{"formula": "Hf2ZrS4Te2", "sg": "C2/m", "case": "freestanding sheet, 2 layers", "xc": "HSE06@PBE", "calculated band-gap energy [eV]": 1.25}
{"formula": "ordered Hg0.8Zn0.2Te", "sg": "R3m", "case": "(11-20)-oriented surface, 4.5 Å film", "xc": "hybrid DFT (HSE06)", "calculated lowest direct bandgap [eV]": 2.102}
{"formula": "lithium copper indium selenide LiCuIn2Se4", "sg": "I-4", "case": "neutral Cu_In center (site 2 of 2), 32-atom cell, from the pure elements", "xc": "PBEsol+D3", "remark": "doubtful: it includes the strain energy of another functional's geometry", "defect formation enthalpy ΔH_f [eV]": 2.57}
{"formula": "Si3Ge2Sn", "sg": "P3m1", "xc": "DFT-PBE", "mean density of states in a window of roughly ±0.4 eV centred on E_F [states/eV per atom]": 0.097}
{"formula": "CsTlI2", "sg": "P-3m1", "case": "(10-10) surface, 9.0 Å film", "xc": "SevenNet-l3i5 (machine-learned potential)", "surface energy γ [J m⁻²]": 0.06}
{"formula": "InGaSe2", "sg": "R3m", "case": "sheet, 4 layers", "xc": "PBE+D3(BJ)", "calculated band-gap energy [eV]": 0.55}
{"formula": "In3GaTeSe3", "sg": "Cm", "case": "freestanding sheet, 1 layer", "xc": "optB88-vdW", "remark": "doubtful", "conduction band minimum below the vacuum level [eV]": 4.55}
{"formula": "tin molybdenum sulfide SnMoS4", "sg": "P-6m2", "case": "neutral V_Mo center, under +2.4% of biaxial strain in the (0001) plane, 24-atom cell", "xc": "rev-vdW-DF2", "total spin magnetic moment of the cell [μB]": 1.919, "maximum site-projected spin moment [μB]": 0.244}